Computed values

| formula | space group | method | magnetization M [μB per atom] |
|---|---|---|---|
| rhombohedral Al4 Fe2 Mn1 | R-3m | DFT-r2SCAN | 0.87 |